formula	symmetry	case	functional	electron affinity [eV]	measured
Mg1 O2 Zn1(11-20) surface	R-3m, No. 166	7.5 Å thin film	r²SCAN+D3(BJ)-ATM	3.64	-
O2 Sn1(0001) surface	P3_121, No. 152	6.3 Å thin film	HSE06	6.11	O2 Sn1 (P42/mnm): electron affinity = 4.8 eV
MgTe	-	(11-20) film, about 9 Å thick, with Se for the outermost Te	PBEsol	3.44	-
niningerite (MgS)	-	(110) slab, 20.1 Å thin film	PBEsol	3.31	-
Ga1 In1 Sb2	-	(11-20)-oriented film, ~9 Å thick, outermost Sb replaced by As	HSE06@PBE	3.64	-
LiGaTe2	R3m	(11-20) surface, 19.8 Å film	PBE	4.78	-
Cd1 O3 Sn1(100) surface	C2/m, No. 12	5.8 Å thin film	PBE	5.97	-
C2 Ge1 Si2 Sn1(11-20) surface	P3m1, No. 156	7.1 Å thin film	PBE+D3	4.12	-
As2 In3 P1(11-20) surface	P3m1, No. 156	8.6 Å thin film	LDA	4.24	-
Ga1 Se1	-	nanosheet	PBEsol	3.75	-
Cl2 Li5 N1(11-20) surface	R-3m, No. 166	3.6 Å thin film	PBEsol	1.92	-
Ag1 I4 In1	P2/m, No. 10	nanosheet, 1L	PBE+D3	4.87	-